Task: estimate the LDA result for Cd5ZnS4Te2 (#156).
Answer: calculated energy band gap 0.00 eV

Task: estimate the HSE result for the cesium rubidium cobalt oxide Cs2RbCoO6 (#225).
Answer: calculated energy band gap 1.01 eV

Task: estimate the HSE result for the Ti-Al compound TiAl2 (#141).
Answer: calculated energy band gap 0.00 eV

Q: What does HSE give for the uranium cobalt silicide UCo5Si3 (#123) (+1.5% isotropic strain within the (001) plane)?
A: The calculated energy band gap is 0.00 eV.

Task: estimate the GGA-PBEsol result for PdHgCu3 (C2/c).
Answer: calculated energy band gap 0.00 eV

Q: What does HSE give for Ge9C7 (#156)?
A: The calculated energy band gap is 0.00 eV.

Task: estimate the r2SCANh+SOC result for the tin sulfide SnS2 (#14).
Answer: calculated energy band gap 3.06 eV
As measured, SnS2 (CdI2 type, berndtite, P-3m1) has a band gap of 2.2 eV.

Q: What does PBEsol+SOC give for the Mg-Ti-Cu compound MgTi3Cu4 (#166)?
A: The calculated energy band gap is 0.00 eV.